DFT results

ionizing electron–ZnCl(NH₂) collision in the gas phase that yields the ZnCl cation, a neutral NH₂ fragment and 2 free electrons by PBE0-D3(BJ)//ωB97X-D3(BJ) (remark: not checked against measurements) => thermochemical onset at 0 K 12.33 eV
O⁺ fragment ion production via e⁻ + AsOF → AsF + O⁺ + 2e⁻ in the gas phase by B2GP-PLYP-D3(BJ)//ωB97X-D3(BJ) (remark: not checked against measurements) => thermochemical onset at 0 K 19.16 eV
gas-phase ion-pair formation e⁻ + AlH2(SiMe3) → AlH(SiMe3)⁺ + H⁻ + e⁻ by CCSD(T)//ωB97X-D3(BJ) (remark: not checked against measurements) => thermochemical onset at 0 K 8.83 eV
the gas-phase dissociative ionization e⁻ + CHBrI → CHI⁺ + Br + 2 e⁻ by B2GP-PLYP-D3(BJ)//ωB97X-D3(BJ) (remark: not checked against measurements) => thermochemical onset at 0 K 11.56 eV